Computed values

Q: What does DFT (PBEsol) give for arsenic on the silicon site (As(Si)) in LaRu2Si2 (I4/mmm, #139) (substituted fraction x = 1/10)?
A: The electronic density of states near the Fermi level (within about 0.4 eV) is 0.472 states/eV per atom.

Task: estimate the PBE+D3(BJ) result for HfTaSn2S8 (P2/m, #10).
Answer: electronic density of states near the Fermi level (within about 0.4 eV) 0.181 states/eV per atom

Task: estimate the DFT-LDA result for palladium on the rhodium site (Pd(Rh)) in RhPt2 (P-3m1, #164) (biaxial ε∥ = +1.5% in (0001) ({111} in cubic indices), 25% Pd).
Answer: electronic density of states near the Fermi level (within about 0.4 eV) 1.555 states/eV per atom

Task: estimate the DFT (PBEsol) result for Ti7PtSi8 (Pm).
Answer: electronic density of states near the Fermi level (within about 0.4 eV) 0.568 states/eV per atom

Q: What does DFT (PBEsol) give for V substituting for W (site 1 of 2) in MoW2N3 (P31c) (1 in 12)?
A: The electronic density of states near the Fermi level (within about 0.4 eV) is 0.522 states/eV per atom.

Q: What does DFT (PBEsol) give for the neutral niobium self-interstitial (Nb(i)) in Nb (supercell size: 32 atoms)?
A: The electronic density of states near the Fermi level (within about 0.4 eV) is 1.075 states/eV per atom.

Q: What does r2SCAN meta-GGA give for boron on the carbon site (B(C)) (next to 1 Hf, 2 Nb and 3 Ta) in Hf2Ta2NbC5 (C2/m, #12) (substituted fraction x = 1/15)?
A: The electronic density of states near the Fermi level (within about 0.4 eV) is 0.271 states/eV per atom.

Task: estimate the DFT (PBEsol) result for tin on the indium site (Sn(In)) (next to 4 As) in In2GaAs2Sb (P3m1, #156) (dopant: Sn, 25%).
Answer: electronic density of states near the Fermi level (within about 0.4 eV) 0.203 states/eV per atom

Q: What does DFT (PBEsol) give for a neutral nitrogen interstitial (N(i)) in ZnAl3C3 (R3m, #160) (supercell size: 28 atoms)?
A: The electronic density of states near the Fermi level (within about 0.4 eV) is 0.222 states/eV per atom.

Q: What does DFT (PBE) give for a neutral missing selenium atom (v(Se)) in 1T-PtSe2 (P-3m1, #164) (27-atom simulation cell, -2% equibiaxial strain parallel to (0001))?
A: The electronic density of states near the Fermi level (within about 0.4 eV) is 0.305 states/eV per atom.

Q: What does DFT (PBE) give for lanthanum on the strontium site (La(Sr)) in SrIr2 (I4_1/amd, #141) (12.5% La doping, -1% biaxial strain in the (001) plane)?
A: The electronic density of states near the Fermi level (within about 0.4 eV) is 0.920 states/eV per atom.

Q: What does r2SCAN meta-GGA give for Au substituting for Cu in AlCu (P63/mmc) (25% Au)?
A: The electronic density of states near the Fermi level (within about 0.4 eV) is 0.242 states/eV per atom.